r2SCAN meta-GGA predicts that AlNb2V3 in #194 has a distance between nearest vanadium atoms of 2.39 Å, a shortest V–Al bond length of 2.62 Å and a shortest Nb–Al bond length of 2.89 Å.

r²SCAN+U gives O2V in #2 an average Bader volume of V of 7.7 Å³ and an average Bader volume of O of 13.8 Å³.